* tetragonal CuZr₂Hf (P4/mmm, tetragonal), -0.8% biaxial strain in the (001) plane: LDA lowest ω_opt(Γ) (< 0 if imaginary) 92.09 cm-1
* rhombohedral BiAuS₂ (R3̄m, rhombohedral), +1.5% biaxial strain in the (0001) plane, other dimensions held: r2SCAN (remark: without LO-TO splitting) top zone-centre optical mode 379 cm-1